DFT results

When In4AsP3 (Amm2) is calculated with r2SCAN, the shear modulus is 33 GPa and the Young's modulus is 84 GPa.

We ran r²SCAN+rVV10 on Bi3InSe6 (R3m) and found that its free path beyond which half of the heat is carried at 300 K by the Boltzmann equation in r2SCAN is 15.1 nm, its mean lattice thermal conductivity with one isotope of each element at 300 K by the Boltzmann equation in r2SCAN is 1.01 W/(m K), its share of the heat-carrying phonons' scattering that is by four-phonon collisions at 300 K by the Boltzmann equation in r2SCAN is 11.0 % and its lattice thermal conductivity in its best direction at 300 K by the Boltzmann equation in r2SCAN is 1.30 W/(m K).

When Nb3C2 (Fddd) is calculated with G₀W₀@r²SCAN, the lifetime of electrons at 2 eV by G0W0 is 8.1 fs, the inelastic mean free path of electrons at 2 eV by G0W0 is 2.3 nm, the inelastic mean free path of electrons at 5 eV by G0W0 is 0.4 nm, the lifetime of holes at 2 eV by G0W0 is 6.0 fs and the inelastic mean free path of holes at 2 eV by G0W0 is 1.1 nm.

We ran HSE06 on Cd4BeTe5 (I-4) and found that its calculated band gap is 1.9 eV.

We ran r2SCAN on KNb3O8 (Cmcm) and found that its shear modulus is 26 GPa and its Young's modulus is 68 GPa.

We ran r2SCAN on pyrochlore Y2Hf2O7 (Fd-3m) (gap: own, wavelength: 589, thickness: 500) and found that its calculated Kane energy of the transition across the least direct gap is 0.15 eV.

When InAlTe2 (I4/mcm) is calculated with a calculation of effective masses (r²SCAN on HSE06's structure, without spin-orbit coupling), the holes' distance to the next band at their edge is 1.02 eV.

When YRuCu (Imma) is calculated with r2SCAN, the plasma energy in r2SCAN is 4.27 eV, the resistivity at 300 K of a square wire 8 nm wide in r2SCAN is 22.0 μΩ cm, the phonon-limited resistivity at 77 K by Ziman's formula in r2SCAN is 4.29 μΩ cm, the Drude lifetime of the electrons at 300 K in r2SCAN is 10.7 fs, the rise of the phonon-limited resistivity with temperature at 300 K is 0.356 % per K and the ratio of the highest to the lowest resistivity by direction in r2SCAN is 2.32.

When NaCaMgFeSi4O12 (C2) is calculated with r²SCAN+U, the calculated band gap is 3.1 eV.

We ran r²SCAN+U, with HSE06's ε∞ on Fe2WO6 (Pbcn) and found that its static permittivity is 23.

We ran r²SCAN+rVV10, at 300 K with vibrations on Ta3Te4Se2 (C2/m) and found that its volume at 300 K with vibrations by r2SCAN is 25.77 Å³ per atom.

We ran r2SCAN on CrN2 (P63/mmc) and found that its volume is 8 Å³ per atom.

When the (112) W5Ge3 surface (I4/mcm) is calculated with r2SCAN, the surface energy is 1.3 J/m².

When Ag2ZnGeSeS3 (Cm) (temperature: 300, mass of: Ag, mass: 180.0) is calculated with Boltzmann equation in r²SCAN, with Ag's mass set to 180, the mean lattice thermal conductivity at 300 K by the Boltzmann equation in r2SCAN, with one element's mass changed is 0.86 W/(m K), the lattice thermal conductivity in its best direction at 300 K by the Boltzmann equation in r2SCAN, with one element's mass changed is 1.07 W/(m K), the lattice thermal conductivity in its worst direction at 300 K by the Boltzmann equation in r2SCAN, with one element's mass changed is 0.50 W/(m K), the ratio of the best direction's lattice thermal conductivity to the worst's at 300 K by the Boltzmann equation in r2SCAN, with one element's mass changed is 2.15, the mean lattice thermal conductivity with one isotope of each element at 300 K by the Boltzmann equation in r2SCAN, with one element's mass changed is 0.87 W/(m K) and the mean width of the phonons, as a share of their frequency, at 300 K by the Boltzmann equation in r2SCAN, with one element's mass changed is 6.22 %.

We ran r²SCAN+rVV10 on the (001) AgCuAl2S4 surface (I-42m) and found that its surface energy is 0.8 J/m².

We ran r²SCAN, from the Fermi surface on Ti6N (P-31m) and found that its mean plasma frequency is 2.25 eV.